According to r2SCAN+rVV10, Hf1 N6 Re2 [I4₁/amd] has a net magnetic moment μ of 0.00 μB per atom.

At the r2SCAN+rVV10 level, Ni5 Ta1 Te2 [I4/mmm] shows an atomic volume of 16.7 Å³ per atom.

According to r²SCAN, the (210) Bi4 Br9 Ca12 Na3 Se3 surface [Pm3̄n] (remark: may be polar) has a surface energy per unit area of 0.47 J m-2.

According to r²SCAN, MgB12H12 [R3] has an atomic volume of 8.9 Å³ per atom.

According to GGA-PBEsol, N4 Sc1 Ti4 [C2/m] has a shear elastic modulus of 147 GPa and a modulus of elasticity of 362 GPa.

According to r²SCAN, Co2 P2 Re1 W1 [Pmn2₁] has a shear elastic modulus of 129 GPa and a modulus of elasticity of 337 GPa.

According to r²SCAN, Cu1 Zn3 Zr5 [I4mm] has a shear elastic modulus of 46 GPa and a modulus of elasticity of 122 GPa.

At the r²SCAN level, BiFeCl4 [C2/m] shows a largest local moment of 3.51 Bohr magnetons, a μ_0M_s of 0.00 T and an energy by which FM order is favored over the best competing order of -2 meV per magnetic atom.

According to r2SCANh, B8 Ca23 O24 Pt1 Sb8 [P3] has a crystal density of 3.62 g cm⁻³.

According to r2SCAN, against HSE06's band edges, P on S's site in LiAgB2S4 [I-4] has a donor ionization energy ΔE_D from the conduction band edge of 2.52 eV, an energy of the defect's acceptor level (E_VBM = 0) of 1.28 eV, a deepest defect transition level, from the nearer of the VBM and CBM of 1.28 eV, an acceptor PL peak energy of 1.52 eV and a classical barrier for nonradiative carrier capture of 2.50 eV.

According to r²SCAN, O2 P6 Sr11 [C2] has an energy relative to competing phases of 49 meV/atom.

According to r²SCAN, the (101̄0) Ge1 Sc2 Se1 surface [P6₃/mmc] has an electron work function of 4.35 eV.